Simulation summary

| Crystal | System | Method | Remark | E(OH beside 2 trapped e⁻) − E(hydride) at charge -1 [eV] |
|---|---|---|---|---|
| interstitial H in amorphous In-Ga-Zn oxide (In:Ga:Zn = 2:2:1) | mean over sites | HISS | a learned potential made the glass; not checked against measurements; some of its traps are shallow in r2SCAN, and may ionise in a larger cell | -0.40 |
| interstitial hydrogen in amorphous indium gallium zinc oxide (In:Ga:Zn = 2:1:3) | site-averaged | HSE06 (relaxed in HSE06) | a learned potential made the glass; not checked against measurements; some of its traps are shallow in r2SCAN, and may ionise in a larger cell | -0.52 |
| interstitial hydrogen in amorphous indium gallium zinc oxide (In:Ga:Zn = 5:1:3) | site-averaged | r²SCAN | a learned potential made the glass; not checked against measurements; some of its traps are shallow in r2SCAN, and may ionise in a larger cell | -0.49 |
| interstitial hydrogen in amorphous indium gallium zinc oxide (In:Ga:Zn = 1:2:1) | site-averaged | DD-PBE0 | a learned potential made the glass; not checked against measurements; some of its traps are shallow in r2SCAN, and may ionise in a larger cell | -0.24 |
| interstitial hydrogen in amorphous indium zinc oxide (In:Zn = 1:1) | site-averaged | HSE06 (relaxed in HSE06) | a learned potential made the glass; not checked against measurements; some of its traps are shallow in r2SCAN, and may ionise in a larger cell | -0.49 |
| interstitial hydrogen in amorphous indium gallium zinc oxide (In:Ga:Zn = 1:1:2) | site-averaged | HSE06 (relaxed in HSE06) | a learned potential made the glass; not checked against measurements; some of its traps are shallow in r2SCAN, and may ionise in a larger cell | -0.44 |
| interstitial H in amorphous In-Ga-Zn oxide (In:Ga:Zn = 1:4:1) | mean over sites | HSE | a learned potential made the glass; not checked against measurements; some of its traps are shallow in r2SCAN, and may ionise in a larger cell | -0.36 |
| H interstitial defect in amorphous In₂O₃ | site-averaged | r²SCAN | a learned potential made the glass; not checked against measurements; some of its traps are shallow in r2SCAN, and may ionise in a larger cell | -0.66 |